NiP4Pt (No. 10)
functional: r2SCAN+rVV10
mean atomic volume: 14.9 Å³/atom

BaTa2O6 (P4/mmm)
functional: a symmetry test for piezoelectricity
largest ratio of the squared effective piezoelectric coefficient e31,f to the absolute permittivity: 0.0 GPa
hydrostatic piezoelectric coefficient d_h: 0.0 pC/N
maximum shear piezoelectric coefficient: 0.0 pC/N
highest piezoelectric coupling k² for thickness-shear vibration: 0.0 %

HScSi (No. 63)
functional: r2SCAN
electron-phonon resistivity at 300 K along the direction of highest conductivity: 13.49 uOhm cm

CdKLuPo3 (No. 63)
functional: HSE06
calculated E_gap: 1.52 eV

As2CuMgSm (No. 156)
functional: r2SCAN
enthalpy of formation: -0.97 eV per atom

BCaRu (No. 129)
functional: r2SCAN
enthalpy of formation: -0.36 eV per atom

AgCs2CuO2 (No. 12)
functional: DD-r2SCANH with spin-orbit coupling
offset of the lowest direct gap above the band gap computed with DD-r²SCANH: 0.08 eV

Pb2SbTe (P4/nmm)
functional: r2SCAN
energy width of the hyperbolic regime: 0.34 eV
chroma: 7
CIELAB lightness: 85
CIE a*: -2
b*: -7
minimum plasma frequency over polarization directions: 2.55 eV

NbSe4Tl3 (No. 217), temperature: 600, doping: 21
functional: scattering in proportion to the density of states in r2SCAN
Seebeck coefficient at 600 K and an electron concentration of 10²¹ cm⁻³ with a scattering rate proportional to the density of states: -173 μV K⁻¹
thermopower at 600 K for hole doping of 10²¹ cm⁻³ in the DOS scattering model: 81 μV K⁻¹

Mg2NO2Sc (No. 139)
functional: r2SCAN, averaged at 300 K
mean hole effective mass m_h*: 0.38 m_0

NaBO2 (sodium metaborate) (No. 167), element: Na
functional: r2SCAN, harmonic
square root of the one-axis MSD of sodium atoms at 298 K calculated with the r²SCAN functional: 0.124 Å

BK3P2 (No. 15)
functional: r2SCAN+rVV10
D_calc: 1.85 g/cm3
cohesion energy: 3.18 eV per atom
experiment: BK3P2 (monoclinic): density 1.802 g/cm³ (single crystal, X-ray density)

KBaTiTaO6 (R3m)
functional: r2SCAN
ε_elec from r2SCAN: 5.13

F4MgNi (No. 65)
functional: r2SCAN
calculated direct band gap: 3.39 eV

MgPdZnGe (F-43m)
functional: r2SCAN
net magnetization: 0.00 Bohr magnetons per atom

Co2Ge2Y (No. 139)
functional: r2SCAN
mean atomic volume: 15.5 Å³/atom

CaF2HRb (No. 123)
functional: r2SCAN+rVV10
net magnetization: 0.00 Bohr magnetons per atom

brookite (titania)
functional: r2SCAN
net magnetization: 0.00 Bohr magnetons per atom

Li3Be2I7 (C2)
functional: HSE06
calculated direct band gap: 4.93 eV
bandgap calculated with spin–orbit coupling (SOC): 4.49 eV

Tc3N (P-6m2)
functional: r2SCAN
enthalpy of formation: -0.20 eV per atom

Mn3GeS4 (Pm-3m)
functional: r2SCAN, averaged at 300 K
mean hole effective mass m_h*: 0.09 m_0

CCoY (No. 131)
functional: r2SCAN+rVV10
degree of current spin polarization (negative when minority-spin dominated): 0.0 %
root mean square Fermi velocity: 2.46 10⁵ m/s
smallest principal plasma frequency: 2.05 eV
ρ_0λ: 25.8 10⁻¹⁶ Ω m²
product of bulk resistivity and mean free path along the most favourable axis: 22.7 10⁻¹⁶ Ω m²
resistivity × electron MFP, worst axis: 27.7 10⁻¹⁶ Ω m²

As2CaSr (No. 194)
functional: r2SCAN
enthalpy of formation: -1.30 eV per atom

Cs2PdCl4F (Cmmm)
functional: HSE06
calculated E_gap: 1.49 eV

CdGeMgSe4 (No. 62)
functional: r2SCAN
remark: without LO-TO splitting
highest Γ-point phonon frequency: 302 1/cm

H8LaOs (No. 119)
functional: PBEsol
lowest Γ-point optical vibrational wavenumber: 60 1/cm
highest zone-centre vibrational wavenumber excluding the longitudinal-optical (LO) shift: 1917 1/cm
frequency of H vibrating in phase with its periodic images: 1137 1/cm

IrO6Rh2 (No. 12)
functional: PBEsol with the coupling to phonons
γ: 10.68 mJ/(mol K²)

HgI2Pb2S2 (No. 12)
functional: derived from perturbation theory for the dielectric response (r2SCAN)
greatest of the three principal refractive indices: 2.71
mean Born dynamical charge on Pb: 3.49 e

LiCa2CuBi4 (P-4m2)
functional: r2SCAN+rVV10
energy width of the hyperbolic regime: 0.00 eV
chroma: 28
CIELAB lightness: 75
CIE a*: 10
b*: 26
minimum plasma frequency over polarization directions: 2.85 eV

Ba2P7Br (P21/m)
functional: r2SCAN+rVV10
mean atomic volume: 25.6 Å³/atom

Ca3N2 (tricalcium dinitride) (No. 60)
functional: r2SCAN
mean refractive index change per unit pressure: -4.37 10⁻³ per GPa
maximum stress-optic coefficient: 9.78 per TPa
maximum acousto-optic figure of merit M_2 for longitudinal waves: 1.76 10⁻¹⁵ s³/kg
largest Brillouin scattering figure of merit n⁷p²/ρv: 207.7 10⁻⁹ m² s/kg

PPdRb3 (No. 63)
functional: r2SCAN+rVV10
mean atomic volume: 36.2 Å³/atom